formula & space group & system & method & remark & ¹⁷⁷Hf principal hyperfine coupling constant (smallest in magnitude) [MHz] & intermediate-magnitude principal value of the ¹⁷⁷Hf hyperfine tensor [MHz] & largest-magnitude principal value of the ¹⁷⁷Hf hyperfine tensor [MHz] \\
\hline
HZO & Pc & titanium on the hafnium site (Ti(Hf)), polar orthorhombic phase, Hf and Zr in alternate (001) planes, charge +1, spin 1/2, about C1 symmetry, nucleus: Hf with 7 O at 2.09 to 2.24 Å, 2.13 Å from the atom with the most spin & HSE06 & hardly checked against measurements for such a metal; a lower, rearranged state exists; the isotropic part lacks core polarization & -16.4 & -16.6 & -18.0 \\
ferroelectric orthorhombic hafnium oxide & - & hafnium-site vacancy (V(Hf)), charge -3, spin 1/2, about C1 symmetry, nucleus: Hf with 7 O at 2.00 to 2.31 Å, 4.15 Å from the atom with the most spin & HSE06 & this charge is never the stable one; the electron may be partly the host's own; the isotropic part lacks core polarization & 14.0 & 14.2 & 23.2 \\
hafnium silicate & I4_1/amd & silicon-site vacancy (V(Si)), charge -2, spin 1, about C2 symmetry, nucleus: Hf with 8 O at 1.98 to 2.42 Å, 2.13 Å from the atom with the most spin, mean of 2 alike & HSE06 & this charge is never the stable one; the isotropic part lacks core polarization & -0.64 & -1.00 & 1.44 \\